Compound & Space group & System & Theory & Remark & Result \\
\hline
SiMe3(NHSiMe3) adsorbed on bare Ru(0001) & - & 0.99 intact molecules per nm² & r2SCAN+rVV10 & at best metastable, as a reacted form is lower in r2SCAN+rVV10 & Q$_{Bader}$(adsorbate), net 0.00 e; Φ(with adsorbate) − Φ(without adsorbate) -1.11 eV \\
bare Cu(100) & - & ordered monolayer of the sulfonic acid C12H26O3S (R-SO3H → RSO3* + ½ H2, R = dodecyl) & BEEF-vdW on rev-vdW-DF2 geometries & this kind of calculation missed its lab check & energetically most favorable coverage on a per-molecule basis (out of 3.94, 4.51 and 5.26) 4.51 molecules/nm² \\
*RuHCl(CO)$_3$ → *RuCl(CO)$_3$ + *H on RuAl(100) (Al-terminated) & - & - & rev-vdW-DF2 & this method missed its lab check; the barrier may be too low, as DFT didn't follow the whole path & activation barrier relative to the adsorbed reactant 0.64 eV \\
polar o-phase (Pca21) Hf$_{0.5}$Zr$_{0.5}$O$_2$ (001) film with 3 layers of metal ions and vacuum on both sides & - & P$_s$ along c, interleaved Hf and Zr atomic layers, nothing adsorbed & r2SCAN+rVV10 & this method missed its lab check; it may have no barrier to the lower form; only metastable & percent change in the distance between cation planes 1 and 2 with respect to the bulk (counting from the positively polarized surface) -3.2 %; percent change in the distance between cation planes 2 and 3 with respect to the bulk (counting from the positively polarized surface) -0.5 % \\
α-aluminium oxide & - & substitutional hafnium on the aluminum site, neutral defect, S = 1/2, concentration 1 × 10²⁰ cm⁻³, directionally averaged & PBEsol (partly with r2SCAN force constants) + T-matrix and Boltzmann transport & the same calculation in r2SCAN missed its lab check; leaves out scattering by the defect's spin or reorientation; may not be converged in the phonon mesh; the force constants are rough; sensitive to a small gap between the defect's levels & lattice thermal conductivity at 300 K with a boundary scattering length of 20 nm 10.6 W/m-K; lattice thermal conductivity at 300 K with a boundary scattering length of 100 nm 15.8 W/m-K; lattice thermal conductivity at 300 K with a boundary scattering length of 1000 nm 21.3 W/m-K \\
gaseous ZnFBr & - & name: bromofluorozinc & binary-encounter-Bethe (BEB) theory on Hartree-Fock orbitals with an ωB97M-V threshold & not checked against measurements & σ$_{max}$ (total electron-impact ionization) 7.29 Å²; electron ionization (EI) cross-section peak energy 80 eV \\
rutile magnesium difluoride & P4$_2$/mnm & carbon interstitial, under the most favourable growth conditions for the dopant, Δμ_C = 0 eV relative to the elemental phase & r2SCAN with HSE06 band edges & a lower state may be missing; an unsure finite-size correction; not checked against measurements & formation energy (charge +4, Fermi level at VBM) -4.55 eV; formation energy (charge +3, Fermi level at VBM) -2.60 eV; formation energy (charge +2, Fermi level at VBM) -0.74 eV; formation energy (charge -4, Fermi level at VBM) 43.21 eV \\
Si$_3$N$_4$ capped with SiO$_2$ & - & O vacancy (charge +2; 1.4 Å into the amorphous SiO2 from the interface; nearest its centre are Si at 2.3 Å, N at 2.4 Å and O at 2.5 Å) in a stack & PBEsol on HSE06 geometries & atoms' shifts narrowly missed their lab check; one small model of the interface & defect-induced ΔE$_B$(O 1s) (initial state, one atom 2.8 Å from the defect center, lower of 2 distinct values there) 1.01 eV; change in O 1s binding energy on introducing the defect (initial-state model, single atom, higher in value of 2 kinds of site 2.8 Å from the defect centre) 1.10 eV; defect-induced ΔE$_B$(N 1s) (initial state, one atom 3.0 Å from the defect center, lower of 2 distinct values there) 1.27 eV; change in N 1s binding energy on introducing the defect (initial-state model, single atom, higher in value of 2 kinds of site 3.0 Å from the defect centre) 1.51 eV; initial-state O 1s XPS shift produced by the defect at a single atomic site 3.1 Å from its center 0.92 eV; defect-induced Si 2p core-level binding energy shift (initial-state approximation, single atom at 3.2 Å from the defect centre, 3rd highest in value of 3 groups there) 0.92 eV \\
elementary step Mo(NH)(CO)* → Mo(CO)* + NH* on the Mo/N termination of β-Mo$_2$N(001) & - & - & RPBE//rev-vdW-DF2 & this method puts whole depositions too far uphill & ΔE$_{rxn}$ (species adsorbed separately) 0.44 eV \\
SnRhZr & P$\bar{6}$2m & r2SCAN lattice parameters and atomic positions & HSE06 + Boltzmann transport with a constant mean free path & the same calculation in r2SCAN missed its lab check; so anisotropic that a polycrystal's value can lie far from the mean; numerically unsure, as it hardly conducts in one direction & apparent Hall density at T = 295 K based on the magnitude of the average R$_H$ 0.237 ×10²² cm⁻³ \\
InP & F-43m & cleavage on the (110) plane, cut between atomic planes 2.09 Å apart, with In and P outermost on both sides & r2SCAN meta-GGA & - & unrelaxed separation energy at an opening displacement of 1.05 Å 1.220 J/m2; unrelaxed separation energy at an opening displacement of 1.4 Å 1.588 J/m2; unrelaxed separation energy at an opening displacement of 1.9 Å 1.922 J/m2; unrelaxed separation energy at an opening displacement of 2.6 Å 2.138 J/m2; unrelaxed separation energy at an opening displacement of 3.6 Å 2.229 J/m2; unrelaxed W$_{sep}$ at large separation 2.260 J/m2 \\
B4 zinc(II) oxide & - & substitutional chromium on the zinc site & r2SCAN with HSE06 band edges & a further charge may be stable; this method missed its lab check & highest stable charge state 2 e; lower end of the stable charge-state range 0.00 e \\